{"formula": "NaSrMg", "sg": "No. 156", "case": "compare: mixture", "xc": "DFT (PBEsol)", "volume in PBEsol [Å³ per atom]": 34.95, "formation energy in PBEsol [eV per atom]": -0.026}
{"formula": "Ba7Bi8O24", "sg": "No. 115", "xc": "r²SCAN, from the optical spectrum", "plasma energy of the free electrons [eV]": 3.56}
{"formula": "La4BiPdSe3", "sg": "R3m", "xc": "r²SCAN+rVV10", "formation energy [eV per atom]": -1.70}
{"formula": "NbIr2B2", "sg": "No. 12", "xc": "DFT (r2SCAN)", "density [g/cm³]": 13.50, "energy above competing phases [meV/atom]": 157, "cohesive energy [eV/atom]": 7.04, "states at Fermi level [per eV per atom]": 0.38}